[HSE06 ΔSCF on r²SCAN+rVV10 geometries] SiO2(101) (α-cristobalite, single SiOH: 4.9 nm⁻²), Cl atom (in AlClHO; bonded to Al) of the adsorbed product of the step O-AlCl2* + H2O → O-AlCl(OH)* + HCl (earlier: AlCl3 monomer binds at O-H and loses Cl as HCl), coverage 0.61 × 10¹⁴ cm⁻² (remark: its lab check passed, but had no case like this; the product may have lower forms): Cl 2p3/2 core ionization energy (relative to the vacuum level of the surface with no adsorbate, calibrated using one experimental peak) = 205.14 eV
[r²SCAN ΔSCF on r²SCAN+rVV10 geometries] Ru(0001)-(2×2) with 0.25 ML of O in hcp sites, Cl atom (bonded to B, and to 2 Ru of the surface) of intact adsorbed BCl3, coverage 0.99 × 10¹⁴ cm⁻² (remark: its lab check passed, but had no case like this; at best metastable, as a reacted form is lower): BE(Cl 2p3/2) relative to the Fermi edge with single-line experimental calibration = 199.04 eV